Computed values

Crystal  System  Functional  Remark  ⁷¹Ga C_Q [MHz]
amorphous InGaZnO4 of low density (4.75 g/cm³)  Ga atom (bonded to 4 O; 3.95 Å from the defect) at interstitial H (charge +1; as a hydroxyl; nearest metals Ga at 2.6 Å, In at 2.8 Å, Ga at 2.9 Å, Zn at 3.0 Å and Zn at 3.4 Å)  HSE06 on r²SCAN geometries  such values missed their lab check; a learned potential made the glass  -18.9
amorphous 2:3:1 indium-gallium-zinc oxide  Ga atom (bonded to 4 O; 3.91 Å from the defect) at an O vacancy holding two H (charge +2; as one H on metal and a hydroxyl; the missing O was bonded to 2 In, 1 Ga and 1 Zn; nearest metals Ga at 1.8 Å, In at 2.2 Å, Zn at 2.5 Å, In at 2.5 Å and In at 3.6 Å)  HSE06 on r²SCAN geometries  such values missed their lab check; a learned potential made the glass  -21.3